Calculated properties

r²SCAN+rVV10 gives TlCu3In6SiTe13 in No. 1 a bulk modulus B0 of 28 GPa.
r2SCAN predicts that Be2SiSe4 in I-4 has a bulk modulus B0 of 60 GPa.
r²SCAN+rVV10 gives K2(NO3)(N3) in No. 31 a bulk modulus B0 of 30 GPa.
r2SCAN predicts that BeTiN2 in No. 156 has a bulk modulus B0 of 237 GPa.
r2SCAN predicts that Co4PtGa5 in No. 83 has a bulk modulus B0 of 183 GPa.
r2SCAN predicts that Ta2Mo3 in No. 139 has a bulk modulus B0 of 248 GPa.
r²SCAN+U gives NaAlCr4O8 in No. 216 a bulk modulus B0 of 177 GPa.
r2SCAN gives ruthenium monocarbide in No. 216 a bulk modulus B0 of 275 GPa.
r²SCAN+rVV10 predicts that MgIn2SnN4 in No. 31 has a bulk modulus B0 of 139 GPa.
In the lab, SnO2 (rutile, P42/mnm) shows a bulk modulus of 212.3 GPa. r2SCAN gives tin(IV) oxide in No. 12 a bulk modulus B0 of 170 GPa.
r2SCAN gives Cu2WO4 in No. 148 a bulk modulus B0 of 60 GPa.
r²SCAN+rVV10 predicts that Ir6Ga2B in No. 87 has a bulk modulus B0 of 296 GPa.
PBEsol gives MgSi10C10 in No. 160 a bulk modulus B0 of 203 GPa.
r²SCAN+rVV10 gives Al3Si10P3 in No. 25 a bulk modulus B0 of 95 GPa.
r²SCAN+rVV10 gives half-Heusler NbIrGe in No. 216 a bulk modulus B0 of 211 GPa.
r2SCAN predicts that ZnBe31O32 in No. 215 has a bulk modulus B0 of 222 GPa.
r2SCAN predicts that Ni2Zn2Ga in No. 164 has a bulk modulus B0 of 132 GPa.
r2SCAN predicts that monoclinic MoO2 in P21/c has a bulk modulus B0 of 279 GPa.
PBEsol predicts that Al2B2O in R-3m has a bulk modulus B0 of 172 GPa.
r²SCAN+rVV10 predicts that TlAgBi2Te4 in No. 166 has a bulk modulus B0 of 42 GPa.
r2SCAN predicts that Rb2GaAlSn4 in No. 9 has a bulk modulus B0 of 36 GPa.
r²SCAN+U gives Al2CrV3O12 in C2/m a bulk modulus B0 of 172 GPa.
r²SCAN+rVV10 gives Mg2ZrS3 in No. 164 a bulk modulus B0 of 99 GPa.
r²SCAN+U predicts that TlCuF6 in No. 148 has a bulk modulus B0 of 39 GPa.
r²SCAN+rVV10 predicts that Li4ZnP2 in No. 9 has a bulk modulus B0 of 53 GPa.
PBEsol predicts that Hf2TiTc in No. 225 has a bulk modulus B0 of 148 GPa.
r²SCAN+rVV10 gives ScAlCO in No. 166 a bulk modulus B0 of 188 GPa.
r2SCAN gives Sr2SiSb4 in I-42d a bulk modulus B0 of 33 GPa.
r²SCAN+rVV10 gives IrSn2 in No. 225 a bulk modulus B0 of 135 GPa.
r2SCAN gives AlTa3N6 in No. 206 a bulk modulus B0 of 270 GPa.
r2SCAN predicts that Zr4O5N2 in C2/c has a bulk modulus B0 of 129 GPa.
PBEsol predicts that LiNb2Zn in No. 129 has a bulk modulus B0 of 57 GPa.